DFT results

ReRh5Ni2 in I4/mmm, at 16 GPa / DFT (PBEsol) / volume per atom: 12 A^3/atom
YTaN2O in Pmc2_1 / SOGGA (remark: doubtful) / electron effective mass m*: 0.99 mₑ
Ca5B3O9F in Cm, +4.5% shear deformation between [100] and [010] / vdW-DF / electron effective mass m*: 0.61 mₑ
MgZnSeTe in Cc / DFT (PBEsol) / avg. NN distance at the Mg site (4 neighbors): 2.677 angstrom
Sn4H8N2S2 in C2/c, +2% biaxial strain in the (001) plane / DSH / calculated Eg: 3.6 eV
CuC2N3 (copper(I) dicyanamide) in Pnma / r2SCAN meta-GGA (remark: doubtful) / electron effective mass m*: 0.62 mₑ
Fe4Pt3Pd2 in C2/m / SevenNet-0 (machine-learned potential) (remark: without LO-TO splitting) / highest Γ-point phonon frequency: 201 cm^-1
AgH2OCl in Pmma, +2% biaxial strain in the (001) plane / r²SCAN+D4 / volume per atom: 14 A^3/atom
Cu6CoNi in P-6m2 / DFT (PBEsol) / D_calc: 9.383 g/cm3 / nearest-neighbor distance averaged over all atoms: 2.485 angstrom / unit cell dimension a: 2.485 angstrom / cell parameter along the c axis: 16.51 angstrom / avg. NN distance at the Cu site (12 neighbors): 2.502 angstrom
CaIn2GeCl6 in R3 / HSE06 hybrid DFT / volume per atom: 30 A^3/atom
PtNb2S4Se2 in C2/m / rev-vdW-DF2 / N(E) within ~0.2 eV of EF: 0.187 states/eV per atom
alpha-bismuth oxide / HSE06 hybrid DFT / calculated lowest direct bandgap: 3.548 eV [measured: Bi2O3 (β, tetragonal, P-421c): band gap = 2.58 eV]